Formula  Symmetry  System  Functional  Remark  Result
wurtzite ZnO  P63mc  Ag on Zn's site next to interstitial Zn, charge +1, atom: O with 4 Zn at 1.94 to 2.31 Å and 1 Ag at 2.12 Å, 2.1 Å from the defect  r2SCAN ΔSCF  such values missed their lab check  O 1s binding energy shift with respect to the pristine bulk -0.17 eV; initial-state term of ΔE<sub>B</sub>(O 1s) (defective minus perfect crystal) 0.11 eV; final-state term of the O 1s CLS (referenced to the defect-free bulk) -0.28 eV
α-cristobalite SiO2(101) with 4.9 single silanols per nm²  -  O atom (in ClMoO2; bonded to Mo; accepting an H bond from O; one of 2 alike) of the adsorbed product of the step O-SiMe3* + MoO2Cl2 → O-MoO2Cl* + SiMe3Cl (earlier: SiMe3(NMe2) binds at O-H and loses NMe2 as HNMe2), coverage 0.61 per nm²  PBEsol ΔSCF on r2SCAN+rVV10 geometries  not checked against measurements; the product may have lower forms  O 1s core-level shift with respect to Mo-bound O in gaseous MoO<sub>2</sub>Cl<sub>2</sub> -1.19 eV
model structure 2 for the SiO<sub>2</sub>-on-Si(001) system  -  O atom (bonded to 2 Si at 1.64 to 1.71 Å with an angle of 134°; 2.8 Å from the defect's centre; 2.1 Å into the Si from the interface) at a regular Si-Si bond with added H (charge +1; 1.9 Å into the Si from the interface) in a stack  HSE06 ΔSCF  atoms' shifts narrowly missed their lab check; one small model of the interface; includes this model's interface dipole  O 1s CLS vs. mean BE inside defect-free a-SiO<sub>2</sub> -0.71 eV
bare a-InGaZnO<sub>4</sub>  -  O atom (bonded to C, and to Zn of the surface) of intact adsorbed dicobalt hexacarbonyl tert-butylacetylene, surface coverage 0.86 nm⁻²  HSE06 ΔSCF on r2SCAN+rVV10 geometries  not checked against measurements; one small patch, and a learned potential made the glass  core-level O 1s binding-energy shift (relative to O bonded to C in gaseous CCTBA) 0.11 eV